r²SCAN on HSE06 geometries predicts that substitutional Ca on the Al site complexed with substitutional Mg on the Al site in wurtzite AlN (P63mc) (charge +1, spin 3/2, about Cs symmetry, nucleus: Al with 4 N at 1.86 to 1.89 Å, 1.86 Å from the atom with the most spin, mean of 2 alike) (remark: a state with opposed spins is lower; the ground state is unsure; the isotropic part lacks core polarization) has an isotropic hyperfine parameter a for ²⁷Al of -8.76 MHz and a b(²⁷Al) = (A∥ − A_iso)/2 of 0.22 MHz.
DD-PBE0 on HSE06 geometries predicts that substitutional Mg on the Al site complexed with substitutional Zr on the Al site in α-Al2O3 (charge +1, spin 1/2, about C1 symmetry, nucleus: Al with 6 O at 1.85 to 1.95 Å, 3.28 Å from the atom with the most spin) (remark: the isotropic part lacks core polarization) has an isotropic hyperfine parameter a for ²⁷Al of -8.81 MHz and a b(²⁷Al) = (A∥ − A_iso)/2 of 0.59 MHz.